First-principles data

Formula, Space group, System, Functional, Calculated band gap E_g [eV]
Pb3Zn3SeTe5, P3m1, external pressure of 1.5 GPa, B1WC, 0.67
Sc2Ti2O7 (scandium titanium oxide), C2/m, -, HSE06, 5.43
Mg2Y3Hf intermetallic, P4/mmm, -, r²SCAN+rVV10, 0.00
MnSnF6 (manganese tin fluoride), P-1, -, GW (G0W0 from r²SCAN), 4.65
Pb2CdSn2S5 (lead cadmium tin sulfide), R-3m, -, r²SCAN, 0.44
Al2PbBr6, R3, -, HSE06+D3, 3.32
Mg3Te2Se, Immm, -, vdW-DF2, 0.35
InAl2As2P, P3m1, -, QSGW, 1.88
LiAg2SbS4, I-4, uniaxial strain ∥ [110]: -1%, PBEsol+D3(BJ), 0.85
ordered Ba0.5Ca0.5Mg, P4/mmm, in the BaSrMg2 lattice, PBEsol, 0.00
NbIr3 intermetallic, R-3m, -, LDA, 0.00
MgYAu2Cd2 intermetallic, P-3m1, (0001) plane strained biaxially by +0.5%, HSE12, 0.00